Simulation summary

Calculations on N_O near the a-SiO2/a-InGaZnO4 interface (interface 1, depth 0.3 Å into a-SiO2, CN(In) = 1, CN(Si) = 1, CN(Zn) = 1) with HISS (remark: one site in one model; includes a wider rearrangement of the stack; not converged with the cell's size; the same calculation in HSE06 missed its lab check) yield a transition level above valence band of amorphous InGaZnO4 (+1/-1) of 2.59 eV.
Calculations on Zn_Hf near the a-HfO2/a-InGaZnO4 interface (site in the amorphous HfO2 film, 2.6 Å off interface 2, CN = 6 (O)) with HSE06 (remark: one site in one model; a metastable level; includes a wider rearrangement of the stack; this method missed its lab check) yield a transition level above valence band of amorphous InGaZnO4 (0/-1) of 2.00 eV, a transition level below conduction band of amorphous InGaZnO4 (0/-1) of 0.62 eV, a transition level above valence band of amorphous HfO2 (0/-1) of 1.54 eV and a transition level below conduction band of amorphous HfO2 (0/-1) of 4.01 eV.